Q: What does HSE06 hybrid DFT give for the point defect K_i in cubic BN (remark: this charge state isn't settled)?
A: The nearest-neighbour K–B distance, charge state -1 is 1.79 angstrom.